Simulation summary

1. Ti6TaSn (Amm2): r2SCAN Ti 3d partial density of states at the Fermi level per eV per Ti atom 1.06, Ta 5d partial density of states at the Fermi level per eV per Ta atom 1.06, Sn 5s partial density of states at the Fermi level per eV per Sn atom 0.013, Sn 5p partial density of states at the Fermi level per eV per Sn atom 0.25
2. hexagonal Ta₄VS₈ (P6₃/mmc, hexagonal): r2SCAN Ta 5d partial density of states at the Fermi level per eV per Ta atom 0.68, V 3d partial density of states at the Fermi level per eV per V atom 0.42, S 3p partial density of states at the Fermi level per eV per S atom 0.10
3. cubic CuMgCr₄Se₈ (F4̄3m, cubic): r2SCAN Cu 3d partial density of states at the Fermi level per eV per Cu atom 0.66, Cr 3d partial density of states at the Fermi level per eV per Cr atom 0.23, Se 4p partial density of states at the Fermi level per eV per Se atom 0.44
4. tetragonal Sr₂Pd₄Zn₃In (P4̄m2, tetragonal): r2SCAN Sr 4d partial density of states at the Fermi level per eV per Sr atom 0.42, Pd 4d partial density of states at the Fermi level per eV per Pd atom 0.14, Zn 3d partial density of states at the Fermi level per eV per Zn atom 0.006, In 5s partial density of states at the Fermi level per eV per In atom 0.077, In 5p partial density of states at the Fermi level per eV per In atom 0.76
5. GdNiAl2 (Cmcm): r2SCAN Gd 5d partial density of states at the Fermi level per eV per Gd atom 0.64, Gd 4f partial density of states at the Fermi level per eV per Gd atom 0.030, Ni 3d partial density of states at the Fermi level per eV per Ni atom 0.26, Al 3p partial density of states at the Fermi level per eV per Al atom 0.34
6. Mn2NiSn3 (Cmmm): r2SCAN Mn 3d partial density of states at the Fermi level per eV per Mn atom 0.76, Ni 3d partial density of states at the Fermi level per eV per Ni atom 0.52, Sn 5s partial density of states at the Fermi level per eV per Sn atom 0.043, Sn 5p partial density of states at the Fermi level per eV per Sn atom 0.32
7. rhombohedral Ca₂PdAl₃ (R3̄m, rhombohedral): r2SCAN Ca 3d partial density of states at the Fermi level per eV per Ca atom 0.43, Pd 4d partial density of states at the Fermi level per eV per Pd atom 0.20, Al 3p partial density of states at the Fermi level per eV per Al atom 0.44
8. orthorhombic Sc₁₄HfNb (Amm2, orthorhombic): r2SCAN Sc 3d partial density of states at the Fermi level per eV per Sc atom 0.90, Hf 5d partial density of states at the Fermi level per eV per Hf atom 0.70, Nb 4d partial density of states at the Fermi level per eV per Nb atom 0.80